Crystal & Symmetry & System & Theory & Remark & Result & expt. \\
\hline
NiB8 & Pm & - & r2SCAN & - & volume 8 A^3/atom & - \\
Hf6Ge & P1 & - & r2SCAN & - & crystallographic density D_x 12.88 g/cm³; decomposition energy (negative if stable) 54 meV atom⁻¹; cohesive energy (E_coh) 6.26 eV atom⁻¹; DOS at the Fermi level 0.59 per eV per atom & - \\
Ni2Pd4Ag & I4/mmm & - & r2SCAN & - & formation energy 0.0 eV atom⁻¹ & - \\
LuBiSnO6 & P-1 & - & r2SCAN+rVV10 & - & formation energy -2.1 eV atom⁻¹ & - \\
AgBi2GaO5 & P-1 & - & r2SCAN+rVV10 & - & computed E_gap 2.4 eV & - \\
pyrochroite Mn(OH)2 & P-3m1 & - & r2SCAN+U & - & formation energy -1.5 eV atom⁻¹ & formation enthalpy = -693.5 kJ/mol, or -1.438 eV/atom (298 K) \\
CuBSeS & Cc & - & r2SCAN & - & formation energy -0.3 eV atom⁻¹ & - \\
Be2AlPN4 & I-42m & - & G0W0 with the Bethe-Salpeter equation (from r2SCAN) & - & lowest direct exciton energy (G0W0+BSE) 5.54 eV; computed exciton binding energy E_b accounted for in the optical band gap 0.26 eV & - \\
CoMnGaCrN4 & Pc & - & r2SCAN & - & volume 11 A^3/atom & - \\
Pb2Ta2O7 (130) surface & Cmc21 & - & r2SCAN & - & surface energy 0.7 J/m² & - \\
Ba5(BO3)3Cl & C2221 & - & r2SCAN & - & volume 17 A^3/atom & - \\
Ti2O3(SO4) & I4/mcm & - & r2SCAN+rVV10 & - & formation energy -2.4 eV atom⁻¹ & - \\
TaCO4 & Immm & - & r2SCAN+rVV10 & - & volume 12 A^3/atom & - \\
LaAgMgSe3 & P-1 & - & r2SCAN+rVV10 & - & crystallographic density D_x 6.02 g/cm³; decomposition energy (negative if stable) 45 meV atom⁻¹; cohesive energy (E_coh) 4.35 eV atom⁻¹; DOS at the Fermi level 0.02 per eV per atom & - \\
Y2CuHfO6 & P21/c & - & r2SCAN & - & volume 12 A^3/atom & - \\
Cu3P (21-30) surface & P63cm & - & r2SCAN+rVV10 & perhaps lowered by a distortion & surface energy 1.1 J/m² & - \\
NiPd6TlH2 & P4/mmm & - & PBEsol & - & formation energy -0.1 eV atom⁻¹ & - \\
Be2(BO3)(NO3) & Pma2 & - & r2SCAN & - & magnetization M 0.0 μ_B/atom & - \\
CaSi10N14 (11-22) surface & P3m1 & - & r2SCAN & may be polar & surface energy 2.1 J/m² & - \\
NiAs-type IrSn (20-21) surface & - & - & r2SCAN & - & surface energy 1.6 J/m² & - \\
Sb8Se3S9 (012) surface & P-1 & - & r2SCAN+rVV10 & - & surface energy 0.3 J/m² & - \\
CaCu & P63/mmc & non-spin-polarized & r2SCAN & - & crystallographic density D_x 3.23 g/cm³; cohesive energy (E_coh) 3.09 eV atom⁻¹; DOS at the Fermi level 0.505 per eV per atom & CaCu (α, Pnma): density = 3.52 g/cm³ (X-ray diffraction) \\
FeGa2 & P4/mmm & - & r2SCAN & - & maximum magnetic moment on an individual atom 2.63 μ_B; saturation magnetisation μ_0M_s 0.63 T; magnitude of the spin polarisation P at the Fermi energy 7 %; energy of the lowest non-ferromagnetic order relative to the ferromagnetic state 14.7 meV per magnetic atom & - \\
HfOS & P213 & (110) surface & r2SCAN & - & surface energy 1.0 J/m² & - \\
LaSi3As5 & Pnma & - & r2SCAN+rVV10 & - & computed lowest direct bandgap 0.16 eV & - \\
SrHfSnS5 & P212121 & - & r2SCAN & - & computed lowest direct bandgap 1.55 eV & - \\
Mn2SiO4 & I-42d & - & r2SCAN & - & computed E_gap 2.4 eV & - \\
Cs2NaOsO6 & P1 & - & r2SCAN & - & formation energy -1.4 eV atom⁻¹ & - \\
K2Na2VMo3O12 & Fmmm & - & r2SCAN & - & crystallographic density D_x 4.73 g/cm³; decomposition energy (negative if stable) 41 meV atom⁻¹; cohesive energy (E_coh) 5.23 eV atom⁻¹; DOS at the Fermi level 0.21 per eV per atom & - \\
VS & Pmmn & - & r2SCAN & - & shear elastic modulus 62 GPa; Young's modulus of elasticity 151 GPa & - \\
CoPt2IrTe6 & P-31m & - & r2SCAN+rVV10 & - & magnetization M 0.0 μ_B/atom & - \\
Ag2CoGe2Te5 & Pca21 & - & r2SCAN+rVV10 & - & crystallographic density D_x 7.14 g/cm³; decomposition energy (negative if stable) 52 meV atom⁻¹; cohesive energy (E_coh) 3.25 eV atom⁻¹; DOS at the Fermi level 0.08 per eV per atom & - \\